Calculated properties

PET-MAD-S 1.6 (machine-learned potential) gives Rb2LiAlF6 [Fm-3m] a heat of formation of -3.5 eV per atom.